At the r²SCAN level, PrNiGa2 in Cmmm shows a ΔSC (no 4f moments) of 0.38 meV, a relative width of the SC gap distribution (4f moments ignored) of 91 %, a λL (no 4f moments) of 57 nm, a ξ (no 4f moments) of 170 nm, a Sommerfeld constant γ including the electron-phonon factor (1 + λ) of 9.2 mJ/(K² mol of formula units) and a N_↑(EF) + N_↓(EF) of 0.59 per eV per atom. At the r²SCAN level, Ti2CN in R-3m shows a ħω_p of 6.3 eV, an rms electron speed at EF of 0.68 ×10⁶ m/s, a N_↑(EF) + N_↓(EF) of 0.33 per eV per atom, an electron-phonon coupling strength of 0.46, an electron–phonon transport coupling constant λtr of 0.60 and an energy below which phonons contribute 50% of the transport coupling constant λtr of 41 meV. At the r²SCAN level, pretulite (scandium orthophosphate) shows a one-dimensional rms displacement of Sc atoms at 0 K of 0.040 angstrom, a one-dimensional rms displacement of P atoms at 0 K of 0.037 angstrom and a one-dimensional rms displacement of O atoms at 0 K of 0.054 angstrom. According to r2SCAN+rVV10, AlGeTe in R-3m (at 600 K) has an ω at 50% κph accumulation (100 nm grains) of 71 1/cm and an ω at 90% κph accumulation (100 nm grains) of 108 1/cm. At the HSE06 + SOC level, positive charge carriers (holes) in CuCdGaS3 in Cm shows a maximum S²σ/τ at room temperature of 12 ×10¹⁰ W/(m K² s), a maximum S²σ/τ at 600 K of 23 ×10¹⁰ W/(m K² s) and a maximum S²σ/τ at 900 K of 33 ×10¹⁰ W/(m K² s). At the HSE06 + SOC level, NaLi3Si6 in Pnma shows a Seebeck coefficient at zero doping and 300 K with 1/τ(E) ∝ DOS(E) of 682 uV/K, a Seebeck coefficient at zero doping and 600 K with 1/τ(E) ∝ DOS(E) of 360 uV/K and a Seebeck coefficient at zero doping and 900 K with 1/τ(E) ∝ DOS(E) of 246 uV/K. At the HSE06 + SOC level, positive charge carriers (holes) in massicot (lead monoxide) shows a thermoelectric power at room temperature and a carrier density of 1e+18 cm⁻³ of 736 uV/K, a thermoelectric power at room temperature and a carrier density of 1e+19 cm⁻³ of 538 uV/K, a thermoelectric power at room temperature and a carrier density of 1e+20 cm⁻³ of 340 uV/K and a thermoelectric power at room temperature and a carrier density of 1e+21 cm⁻³ of 147 uV/K. According to r2SCAN + SOC, BaAl2Te4 in Cccm has a ratio of electrical conductivity to relaxation time at 900 K without doping of 0.00010 ×10¹⁸ per Ω m s.